a-Al2O3 with an OH site density of 7.2 sites/nm², reaction SiH4 → SiH3* + H*, 1.11 nm² cell, gas at 10 Pa; transition-state theory on ωB97M-V//r2SCAN+rVV10 (remark: r2SCAN+rVV10 missed its lab check on sticking probabilities; includes a surface proton's move; one patch of a glass that a learned potential made; the slab has a lower form; with estimated vibrations); log k (base 10, k in s⁻¹) for the surface reaction from the adsorbed state at 250 °C: -0.1
amorphous SiO2 with 4.1 OH per nm², reaction O-[C3H9Si]* + WF6 → O-WF5* + [C3H9Si]F at a full inhibitor layer of (dimethylamino)trimethylsilane (bound by SiMe3(NMe2) + H* → SiC3H9* + C2H7N; 2.8 per nm²), less one molecule per cell,, 1.45 nm² cell, gas at 10 Pa; transition-state theory on ωB97M-V//r2SCAN+rVV10 (remark: not checked against measurements; one patch of a glass that a learned potential made; the slab has a lower form; with estimated vibrations); log k (base 10, k in s⁻¹) for the surface reaction from the adsorbed state at 400 °C: -0.9
non-crystalline Si3N4 with 4.3 NH2 and 4.3 NH groups per square nanometre and MoO2Br grafted onto N by reaction of MoO2Br2 with a surface N-H group (HBr released), reaction MoO2Br* + H2 → MoHOBr(OH)*, 1.16 nm² cell, gas at 10 Pa; transition-state theory on ωB97M-V//r2SCAN+rVV10 (remark: not checked against measurements; a lower path may exist; its edge-sharing tetrahedra may be unusually reactive; one patch of a glass that a learned potential made; the precursor's own reaction is doubtful; the slab has a lower form; with estimated vibrations); log k (base 10, k in s⁻¹) for the surface reaction from the adsorbed state at 250 °C: -10.7
clean (0001) surface of ruthenium, reaction Hf(MeCp)2Me(OMe) → Hf(MeCp)2(OMe)* + Me* (Hf(MeCp)2Me(OMe) = methoxo(methyl)bis(methylcyclopentadienyl)hafnium) at a full inhibitor layer of acetic acid (bound by AcOH → C2H3O2* + ½ H2; 7.6 per nm²), 1.57 nm² cell, gas at 10 Pa; transition-state theory on rev-vdW-DF2//r2SCAN+rVV10 (remark: not checked against measurements; a surface atom is drawn up, over an unknown barrier; from a constrained structure, not a true saddle; with estimated vibrations); log k (base 10, k in s⁻¹) for the surface reaction from the adsorbed state at 250 °C: -42.4
a-HfO2 with an OH site density of 6.7 sites/nm², reaction O-H* + HfCp(NMe2)3 → O-Hf(C5H5)(NMe2)2* + HNMe2 (HfCp(NMe2)3 = (cyclopentadienyl)tris(dimethylamido)hafnium) at a full inhibitor layer of HCOOH (bound by HCOOH + OH* → CHO2* + H2O; 6.7 per nm²), less one molecule per cell,, 1.19 nm² cell, gas at 10 Pa; transition-state theory on optB88-vdW//r2SCAN+rVV10 (remark: not checked against measurements; a lower path may exist; a surface atom is drawn up, over an unknown barrier; from a constrained structure, not a true saddle; one patch of a glass that a learned potential made; other bonds change too; the top may be a constrained point on the way into the layer; with estimated vibrations); log k (base 10, k in s⁻¹) for the surface reaction from the adsorbed state at 250 °C: -12.5
bare W(110), reaction [S]* + Ta(NtBu)(NMe2)3 → NMe2* + [S]Ta(NtBu)(NMe2)2 (Ta(NtBu)(NMe2)3 = (tert-butylimido)tris(dimethylamido)tantalum) at a full inhibitor layer of butanethiol (bound by BuSH → C4H9* + S* + ½ H2; 2.7 per nm²), less one molecule per cell,, 1.48 nm² cell, gas at 10 Pa; transition-state theory on optB88-vdW//r2SCAN+rVV10 (remark: not checked against measurements; with estimated vibrations); log k (base 10, k in s⁻¹) for the surface reaction from the adsorbed state at 250 °C: 10.2